| Crystal | Space group | Functional | Magnetic moment [μB per atom] |
|---|---|---|---|
| Ni9O14 | C2/m | r2SCAN+U | 0.00 |